Simulation summary

At the r2SCAN level, tetragonal Ti2TaWRu4 in P4/mmm shows a crystal density of 12.02 g/cm^3, a ⟨dNN⟩ of 2.687 angstrom, an a of 4.413 angstrom, a cell parameter along the c axis of 6.135 angstrom and a mean distance d_avg of the 8 nearest atoms from the W site of 2.687 angstrom. According to PBEsol, La4ZnAs4O in P-43m (+1.5% biaxial strain in the (001) plane) has a crystal density of 6.241 g/cm^3, a ⟨dNN⟩ of 2.429 angstrom, a minimum first-shell coordination distance d_min of La of 2.392 angstrom, a longest La bond length in the first coordination shell of 2.392 angstrom and a strain perpendicular to the (001) plane of -1.064 %. According to r2SCAN, trigonal InAl5N6 in P3m1 has a crystal density of 4.124 g/cm^3, a ⟨dNN⟩ of 1.902 angstrom, an a of 3.169 angstrom, a cell parameter along the c axis of 15.45 angstrom and a mean distance d_avg of the 4 nearest atoms from the Al site of 1.910 angstrom. At the PBEsol level, monoclinic Sr2WO5 in C2/m shows a crystal density of 5.313 g/cm^3, a ⟨dNN⟩ of 1.990 angstrom, an a of 12.70 angstrom, a b lattice parameter of 6.077 angstrom, a cell parameter along the c axis of 7.471 angstrom and a conventional unit-cell parameter β of 107.8 degrees. At the PBE level, Heusler TiRu2Al in Fm-3m shows a crystal density of 8.158 g/cm^3, a ⟨dNN⟩ of 2.636 angstrom, an a of 6.087 angstrom and a mean distance d_avg of the 8 nearest atoms from the Ti site of 2.636 angstrom. According to PBE, YMnO3 in R3 (remark: not the ground state) has a crystal density of 5.435 g/cm^3, a ⟨dNN⟩ of 2.010 angstrom, an a of 5.447 angstrom, a cell parameter along the c axis of 13.69 angstrom and a mean distance d_avg of the 6 nearest atoms from the Mn site of 2.028 angstrom. Experimentally, YMnO3 (hexagonal, P63cm) has a density of 5.14 g/cm³ (single crystal). At the PBE level, trigonal ordered In0.5Ga0.5P in P3m1 shows a crystal density of 4.332 g/cm^3, a ⟨dNN⟩ of 2.446 angstrom, an a of 4.041 angstrom, a cell parameter along the c axis of 20.04 angstrom and a mean distance d_avg of the 4 nearest atoms from the P site of 2.486 angstrom. According to PBEsol, tetragonal SnGe2Te3 in I4/mmm has a crystal density of 6.485 g/cm^3, a ⟨dNN⟩ of 2.942 angstrom, an a of 4.277 angstrom, a cell parameter along the c axis of 18.11 angstrom and a mean distance d_avg of the 6 nearest atoms from the Te site of 3.022 angstrom. According to PBEsol, hexagonal TiCu in P63/mmc has a crystal density of 6.719 g/cm^3, a ⟨dNN⟩ of 2.658 angstrom, an a of 2.658 angstrom, a cell parameter along the c axis of 8.998 angstrom and a mean distance d_avg of the 12 nearest atoms from the Ti site of 2.691 angstrom. Measurements on TiCu (amorphous) find a density of 6.25 g/cm³. At the PBEsol level, VTi2C2N in P-3m1 shows a crystal density of 5.497 g/cm^3, a ⟨dNN⟩ of 2.094 angstrom, an a of 2.981 angstrom, a cell parameter along the c axis of 7.248 angstrom and a mean distance d_avg of the 6 nearest atoms from the V site of 2.081 angstrom. According to PBE+D3(BJ), MgPbCl2Br2 in Cm has a crystal density of 4.484 g/cm^3, a ⟨dNN⟩ of 2.646 angstrom, an a of 12.31 angstrom, a b lattice parameter of 3.956 angstrom, a cell parameter along the c axis of 7.230 angstrom and a conventional unit-cell parameter β of 103.6 degrees. At the PBE+D3(BJ) level, PbSnPAs in R3m shows a crystal density of 5.533 g/cm^3, a ⟨dNN⟩ of 2.593 angstrom, an a of 4.120 angstrom, a cell parameter along the c axis of 26.45 angstrom and a mean distance d_avg of the 3 nearest atoms from the As site of 2.668 angstrom. At the r2SCAN level, tetragonal LiAuSb in P4222 shows a crystal density of 8.018 g/cm^3, a ⟨dNN⟩ of 2.786 angstrom, an a of 6.379 angstrom and a cell parameter along the c axis of 6.630 angstrom. At the r2SCAN level, cubic Mg4TiSiO8 in F-43m shows a crystal density of 3.589 g/cm^3, a ⟨dNN⟩ of 1.831 angstrom, an a of 8.230 angstrom and a mean distance d_avg of the 4 nearest atoms from the Ti site of 1.823 angstrom. At the PBEsol level, YIn5N6 in P2/m shows a crystal density of 8.073 g/cm^3, a ⟨dNN⟩ of 2.307 angstrom, an a of 5.714 angstrom, a b lattice parameter of 3.330 angstrom, a cell parameter along the c axis of 8.075 angstrom and a conventional unit-cell parameter β of 90.05 degrees. According to PBE+D3(BJ), HfSTe in R3m has a crystal density of 7.296 g/cm^3, a ⟨dNN⟩ of 2.646 angstrom, an a of 3.741 angstrom, a cell parameter along the c axis of 19.05 angstrom and a mean distance d_avg of the 3 nearest atoms from the Hf site of 2.527 angstrom. According to PBEsol, MgSnZn2O4 in Cm has a crystal density of 5.362 g/cm^3, a ⟨dNN⟩ of 1.998 angstrom, an a of 12.26 angstrom, a b lattice parameter of 3.357 angstrom, a cell parameter along the c axis of 5.462 angstrom and a conventional unit-cell parameter β of 111.4 degrees. According to PBE, tetragonal Ba2Hf2N3H3 in P-4m2 has a crystal density of 7.385 g/cm^3, a ⟨dNN⟩ of 2.271 angstrom, an a of 4.184 angstrom, a cell parameter along the c axis of 8.690 angstrom and a mean distance d_avg of the 2 nearest atoms from the H site of 2.175 angstrom. At the PBE level, L12 Fe3Pt in Pm-3m (-1% (001) biaxial strain) shows a crystal density of 11.61 g/cm^3, a ⟨dNN⟩ of 2.613 angstrom, a minimum first-shell coordination distance d_min of Pt of 2.613 angstrom, a longest Pt bond length in the first coordination shell of 2.650 angstrom and a strain perpendicular to the (001) plane of 1.772 %. According to PBEsol, RhAuCu2Zn4 in Pmmm has a crystal density of 10.71 g/cm^3, a ⟨dNN⟩ of 2.594 angstrom, an a of 3.499 angstrom, a b lattice parameter of 5.481 angstrom, a cell parameter along the c axis of 5.567 angstrom and a mean distance d_avg of the 12 nearest atoms from the Rh site of 2.668 angstrom. At the PBE level, bcc In shows a crystal density of 6.866 g/cm^3, a ⟨dNN⟩ of 3.304 angstrom, an a of 3.815 angstrom and a mean distance d_avg of the 8 nearest atoms from the In site of 3.304 angstrom. In the lab, In (A6, I4/mmm) shows a density of 7.31 g/cm³ (298 K). At the PBEsol level, B20 MnSi in P213 (-0.75% biaxial strain in the (001) plane) shows a crystal density of 6.240 g/cm^3, a ⟨dNN⟩ of 2.252 angstrom, a minimum first-shell coordination distance d_min of Mn of 2.252 angstrom, a longest Mn bond length in the first coordination shell of 2.747 angstrom and a strain perpendicular to the (001) plane of 0.441 %. Experiment gives unstrained MnSi (P213) a density of 5.826 g/cm³ (X-ray). According to PBEsol, tetragonal VNbO4 in I-4m2 has a crystal density of 4.816 g/cm^3, a ⟨dNN⟩ of 1.969 angstrom, an a of 3.857 angstrom, a cell parameter along the c axis of 9.635 angstrom and a minimum pair distance r_min around V sites of 1.970 angstrom. At the PBEsol level, cubic VGa3 in Pm-3n (remark: not the ground state; doubtful) shows a crystal density of 6.891 g/cm^3, a ⟨dNN⟩ of 2.576 angstrom, an a of 5.005 angstrom and a mean distance d_avg of the 14 nearest atoms from the Ga site of 2.908 angstrom. At the PBEsol level, Sn in P63/mmc shows a crystal density of 5.657 g/cm^3, a ⟨dNN⟩ of 2.824 angstrom, an a of 4.616 angstrom, a cell parameter along the c axis of 15.10 angstrom and a mean distance d_avg of the 4 nearest atoms from the Sn site of 2.829 angstrom. In experiments on Sn (white (β), I41/amd), the density is 7.28 g/cm³ (298 K). According to PBE, cubic perovskite SrTiO3 (+1.6% (001) biaxial strain) has a crystal density of 4.867 g/cm^3, a ⟨dNN⟩ of 2.141 angstrom, a minimum first-shell coordination distance d_min of Ti of 1.952 angstrom, a longest Ti bond length in the first coordination shell of 2.002 angstrom and a strain perpendicular to the (001) plane of -0.944 %. Experiment gives unstrained SrTiO3 (Pm-3m) a density of 5.122 g/cm³ (293 K). According to PBEsol, rhombohedral PtRu3 in R-3m has a crystal density of 15.02 g/cm^3, a ⟨dNN⟩ of 2.645 angstrom, an a of 2.684 angstrom, a cell parameter along the c axis of 26.49 angstrom and a mean distance d_avg of the 12 nearest atoms from the Ru site of 2.680 angstrom. According to PBE, rhombohedral TaCoGe2Si2 in R3m has a crystal density of 7.739 g/cm^3, a ⟨dNN⟩ of 2.390 angstrom, an a of 3.722 angstrom, a cell parameter along the c axis of 23.68 angstrom and a mean distance d_avg of the 8 nearest atoms from the Ta site of 2.740 angstrom. At the PBE level, hexagonal SiC in P-6m2 shows a crystal density of 3.644 g/cm^3, a ⟨dNN⟩ of 2.095 angstrom, an a of 2.866 angstrom, a cell parameter along the c axis of 2.568 angstrom and a minimum pair distance r_min around Si sites of 2.095 angstrom. In experiments on SiC (carborundum), the density is 3.17 g/cm³. According to PBEsol, monoclinic ordered AlP0.75Sb0.25 in Cm has a crystal density of 2.994 g/cm^3, a ⟨dNN⟩ of 2.397 angstrom, an a of 13.21 angstrom, a b lattice parameter of 3.984 angstrom, a cell parameter along the c axis of 6.905 angstrom and a conventional unit-cell parameter β of 100.0 degrees. According to PBE, tetragonal TiNbAl2 in P4/mmm has a crystal density of 4.889 g/cm^3, a ⟨dNN⟩ of 2.835 angstrom, an a of 2.835 angstrom, a cell parameter along the c axis of 8.226 angstrom and a mean distance d_avg of the 12 nearest atoms from the Nb site of 2.872 angstrom. According to PBE, hcp Al in P63/mmc has a crystal density of 2.695 g/cm^3, a ⟨dNN⟩ of 2.839 angstrom, an a of 2.839 angstrom, a cell parameter along the c axis of 4.764 angstrom and a mean distance d_avg of the 12 nearest atoms from the Al site of 2.865 angstrom. When Al (phase not stated) is measured, the density is 2.7 g/cm³ (293 K, cubic).